[HSEsol] IGZO (InGaZnO4) (P2/m), tungsten–vacancy defect pair (W_{In}–V_{Zn}), ordered cation sublattice, most stable configuration taken separately for each charge state (remark: the supercell may bias an open shell's anisotropy; not checked against measurements): lowest eigenvalue of the elastic dipole tensor in charge state 0 (positive for lattice expansion) = -7.1 eV, median of the three elastic dipole tensor eigenvalues for the defect with charge 0 (positive when the crystal tends to expand) = -5.8 eV, elastic dipole tensor, max. principal value (q = 0, > 0 for expansion) = -1.0 eV
[DD-r²SCAN] monoclinic hafnia (P21/c), titanium interstitial, lowest-energy configuration for each charge state (remark: not checked against measurements): lowest diagonal component of the elastic dipole tensor in its principal axes, for charge state +4 and a Fermi level at the valence band edge (positive if it swells the crystal) = 3.0 eV, intermediate principal component of the defect elastic dipole in charge state +4, Fermi energy at the valence-band maximum, positive for a defect that expands the host = 16.4 eV, maximum eigenvalue of the elastic dipole tensor P_ij for q = +4 and E_F = E_VBM (positive = expansive) = 30.1 eV
[r2SCAN] monoclinic zirconium dioxide, aluminum–vacancy defect pair (Al_{Zr}–V_{O}), lowest-energy configuration for each charge state (remark: the supercell may bias an open shell's anisotropy; not checked against measurements): lowest eigenvalue of the elastic dipole tensor in charge state 0 (positive for lattice expansion) = -10.5 eV, median of the three elastic dipole tensor eigenvalues for the defect with charge 0 (positive when the crystal tends to expand) = -4.6 eV, elastic dipole tensor, max. principal value (q = 0, > 0 for expansion) = 1.2 eV
[PBEsol] HZO (HfZrO4) (Pc), palladium interstitial, ordered phase of the alloy, lowest-energy point on the hopping path (remark: a rival form or path lies close; not checked against measurements): lowest diagonal component of the elastic dipole tensor in its principal axes, for charge state +2 and a Fermi level at the valence band edge (positive if it swells the crystal) = 15.5 eV, intermediate principal component of the defect elastic dipole in charge state +2, Fermi energy at the valence-band maximum, positive for a defect that expands the host = 18.5 eV, maximum eigenvalue of the elastic dipole tensor P_ij for q = +2 and E_F = E_VBM (positive = expansive) = 31.6 eV
[HSE06] gallium nitride (GaN), platinum interstitial, lowest-energy structure on the migration pathway (remark: not checked against measurements): lowest eigenvalue of the elastic dipole tensor in charge state 0 (positive for lattice expansion) = 24.4 eV, median of the three elastic dipole tensor eigenvalues for the defect with charge 0 (positive when the crystal tends to expand) = 24.8 eV, elastic dipole tensor, max. principal value (q = 0, > 0 for expansion) = 34.6 eV
[DD-r²SCAN] cubic Y2O3 (Ia-3), Cl on O's site, in its lowest form at each charge (remark: not checked against measurements): lowest diagonal component of the elastic dipole tensor in its principal axes, for charge state +1 and a Fermi level at the valence band edge (positive if it swells the crystal) = 5.1 eV, intermediate principal component of the defect elastic dipole in charge state +1, Fermi energy at the valence-band maximum, positive for a defect that expands the host = 10.3 eV, maximum eigenvalue of the elastic dipole tensor P_ij for q = +1 and E_F = E_VBM (positive = expansive) = 18.6 eV
[DD-r²SCAN] zinc oxide (ZnO), sodium–hydrogen defect pair (Na_{Zn}–H_{i}), lowest-energy configuration for each charge state (remark: not checked against measurements): lowest eigenvalue of the elastic dipole tensor in charge state 0 (positive for lattice expansion) = 8.3 eV, median of the three elastic dipole tensor eigenvalues for the defect with charge 0 (positive when the crystal tends to expand) = 8.7 eV, elastic dipole tensor, max. principal value (q = 0, > 0 for expansion) = 9.3 eV
[r2SCAN] bixbyite In2O3 (Ia-3), F on O's site next to a vacancy of O, in the lowest form on its migration path (remark: the pair may not be bound; a rival form or path lies close; not checked against measurements): lowest diagonal component of the elastic dipole tensor in its principal axes, for charge state +3 and a Fermi level at the valence band edge (positive if it swells the crystal) = 5.1 eV, intermediate principal component of the defect elastic dipole in charge state +3, Fermi energy at the valence-band maximum, positive for a defect that expands the host = 8.0 eV, maximum eigenvalue of the elastic dipole tensor P_ij for q = +3 and E_F = E_VBM (positive = expansive) = 9.5 eV
[DD-r²SCAN] 4H-silicon carbide (P63mc), tantalum interstitial, lowest-energy configuration for each charge state (remark: not checked against measurements): lowest diagonal component of the elastic dipole tensor in its principal axes, for charge state +3 and a Fermi level at the valence band edge (positive if it swells the crystal) = 24.5 eV, intermediate principal component of the defect elastic dipole in charge state +3, Fermi energy at the valence-band maximum, positive for a defect that expands the host = 27.0 eV, maximum eigenvalue of the elastic dipole tensor P_ij for q = +3 and E_F = E_VBM (positive = expansive) = 28.4 eV
[HSE06] alpha-quartz SiO2 (P3221), vacancy of O next to interstitial H, in its lowest form at each charge (remark: not checked against measurements): lowest diagonal component of the elastic dipole tensor in its principal axes, for charge state +1 and a Fermi level at the valence band edge (positive if it swells the crystal) = -5.4 eV, intermediate principal component of the defect elastic dipole in charge state +1, Fermi energy at the valence-band maximum, positive for a defect that expands the host = -2.1 eV, maximum eigenvalue of the elastic dipole tensor P_ij for q = +1 and E_F = E_VBM (positive = expansive) = 1.8 eV
[DD-r²SCAN] beta-gallium(III) oxide, arsenic atom occupying a gallium lattice site, lowest-energy configuration for each charge state (remark: not checked against measurements): lowest diagonal component of the elastic dipole tensor in its principal axes, for charge state +2 and a Fermi level at the valence band edge (positive if it swells the crystal) = 0.1 eV, intermediate principal component of the defect elastic dipole in charge state +2, Fermi energy at the valence-band maximum, positive for a defect that expands the host = 0.7 eV, maximum eigenvalue of the elastic dipole tensor P_ij for q = +2 and E_F = E_VBM (positive = expansive) = 2.7 eV
[PBEsol] β-silicon nitride, sulfur interstitial, lowest-energy structure on the migration pathway (remark: a rival form or path lies close; not checked against measurements): lowest diagonal component of the elastic dipole tensor in its principal axes, for charge state -2 and a Fermi level at the valence band edge (positive if it swells the crystal) = 1.3 eV, intermediate principal component of the defect elastic dipole in charge state -2, Fermi energy at the valence-band maximum, positive for a defect that expands the host = 1.3 eV, maximum eigenvalue of the elastic dipole tensor P_ij for q = -2 and E_F = E_VBM (positive = expansive) = 8.7 eV
[HSE06] silicon (Si), monovacancy, lowest-energy configuration for each charge state (remark: the spin is unsure): lowest eigenvalue of the elastic dipole tensor in charge state 0 (positive for lattice expansion) = -21.3 eV, median of the three elastic dipole tensor eigenvalues for the defect with charge 0 (positive when the crystal tends to expand) = -21.3 eV, elastic dipole tensor, max. principal value (q = 0, > 0 for expansion) = -0.2 eV
[DD-r²SCAN] zircon-type hafnium silicate, boron–hydrogen defect pair (B_{Si}–H_{i}), lowest-energy configuration for each charge state (remark: the supercell may bias an open shell's anisotropy; not checked against measurements): lowest diagonal component of the elastic dipole tensor in its principal axes, for charge state +1 and a Fermi level at the valence band edge (positive if it swells the crystal) = -10.6 eV, intermediate principal component of the defect elastic dipole in charge state +1, Fermi energy at the valence-band maximum, positive for a defect that expands the host = -10.0 eV, maximum eigenvalue of the elastic dipole tensor P_ij for q = +1 and E_F = E_VBM (positive = expansive) = 3.3 eV
[r2SCAN] anatase titanium dioxide (I41/amd), manganese atom occupying a titanium lattice site, lowest-energy configuration for each charge state (remark: the supercell may bias an open shell's anisotropy; not checked against measurements): lowest diagonal component of the elastic dipole tensor in its principal axes, for charge state -2 and a Fermi level at the valence band edge (positive if it swells the crystal) = 4.2 eV, intermediate principal component of the defect elastic dipole in charge state -2, Fermi energy at the valence-band maximum, positive for a defect that expands the host = 10.8 eV, maximum eigenvalue of the elastic dipole tensor P_ij for q = -2 and E_F = E_VBM (positive = expansive) = 10.8 eV
[DD-r²SCAN] aluminum nitride (AlN), cobalt atom occupying an aluminum lattice site, lowest-energy configuration for each charge state (remark: not checked against measurements): lowest diagonal component of the elastic dipole tensor in its principal axes, for charge state -1 and a Fermi level at the valence band edge (positive if it swells the crystal) = -0.2 eV, intermediate principal component of the defect elastic dipole in charge state -1, Fermi energy at the valence-band maximum, positive for a defect that expands the host = 9.8 eV, maximum eigenvalue of the elastic dipole tensor P_ij for q = -1 and E_F = E_VBM (positive = expansive) = 9.8 eV
[DD-r²SCAN] gallium arsenide (GaAs), copper–hydrogen defect pair (Cu_{Ga}–H_{i}), lowest-energy configuration for each charge state: lowest eigenvalue of the elastic dipole tensor in charge state 0 (positive for lattice expansion) = -1.9 eV, median of the three elastic dipole tensor eigenvalues for the defect with charge 0 (positive when the crystal tends to expand) = 4.5 eV, elastic dipole tensor, max. principal value (q = 0, > 0 for expansion) = 5.1 eV
[HSE06] A-lanthana, hafnium atom occupying a lanthanum lattice site, lowest-energy configuration for each charge state (remark: not checked against measurements): lowest diagonal component of the elastic dipole tensor in its principal axes, for charge state -1 and a Fermi level at the valence band edge (positive if it swells the crystal) = -3.9 eV, intermediate principal component of the defect elastic dipole in charge state -1, Fermi energy at the valence-band maximum, positive for a defect that expands the host = 1.4 eV, maximum eigenvalue of the elastic dipole tensor P_ij for q = -1 and E_F = E_VBM (positive = expansive) = 2.5 eV
[r2SCAN] magnesium oxide (MgO), arsenic interstitial, lowest-energy structure on the migration pathway (remark: not checked against measurements): lowest diagonal component of the elastic dipole tensor in its principal axes, for charge state -1 and a Fermi level at the valence band edge (positive if it swells the crystal) = 37.2 eV, intermediate principal component of the defect elastic dipole in charge state -1, Fermi energy at the valence-band maximum, positive for a defect that expands the host = 44.4 eV, maximum eigenvalue of the elastic dipole tensor P_ij for q = -1 and E_F = E_VBM (positive = expansive) = 44.4 eV
[r2SCAN] α-aluminum oxide, iridium atom occupying an aluminum lattice site, lowest-energy configuration for each charge state (remark: the supercell may bias an open shell's anisotropy; not checked against measurements): lowest diagonal component of the elastic dipole tensor in its principal axes, for charge state +1 and a Fermi level at the valence band edge (positive if it swells the crystal) = 8.7 eV, intermediate principal component of the defect elastic dipole in charge state +1, Fermi energy at the valence-band maximum, positive for a defect that expands the host = 8.7 eV, maximum eigenvalue of the elastic dipole tensor P_ij for q = +1 and E_F = E_VBM (positive = expansive) = 15.8 eV
[RPBE] W (Im-3m), interstitial O, in the lowest form on its migration path (remark: the same calculation in PBEsol missed its lab check): P_min, lowest principal value of the elastic dipole tensor P_ij (P > 0 for expansion) = 17.5 eV, P_2, elastic dipole tensor eigenvalue with P_1 ≤ P_2 ≤ P_3 (positive for expansion) = 18.4 eV, elastic dipole tensor, max. principal value (> 0 for expansion) = 18.4 eV
[DD-r²SCAN] cubic diamond (carbon), monovacancy, lowest-energy configuration for each charge state: lowest diagonal component of the elastic dipole tensor in its principal axes, for charge state +1 and a Fermi level at the valence band edge (positive if it swells the crystal) = -0.5 eV, intermediate principal component of the defect elastic dipole in charge state +1, Fermi energy at the valence-band maximum, positive for a defect that expands the host = -0.1 eV, maximum eigenvalue of the elastic dipole tensor P_ij for q = +1 and E_F = E_VBM (positive = expansive) = 7.5 eV
[DD-r²SCAN] indium phosphide (InP), nitrogen–vacancy defect pair (N_{P}–V_{In}), lowest-energy configuration for each charge state: lowest diagonal component of the elastic dipole tensor in its principal axes, for charge state -3 and a Fermi level at the valence band edge (positive if it swells the crystal) = -16.1 eV, intermediate principal component of the defect elastic dipole in charge state -3, Fermi energy at the valence-band maximum, positive for a defect that expands the host = -16.1 eV, maximum eigenvalue of the elastic dipole tensor P_ij for q = -3 and E_F = E_VBM (positive = expansive) = -10.7 eV
[PBEsol] orthorhombic nickel monosilicide (Pnma), platinum–vacancy defect pair (Pt_{Ni}–V_{Ni}), lowest-energy structure on the migration pathway (remark: a rival form or path lies close; not checked against measurements): P_min, lowest principal value of the elastic dipole tensor P_ij (P > 0 for expansion) = 2.6 eV, P_2, elastic dipole tensor eigenvalue with P_1 ≤ P_2 ≤ P_3 (positive for expansion) = 3.5 eV, elastic dipole tensor, max. principal value (> 0 for expansion) = 4.2 eV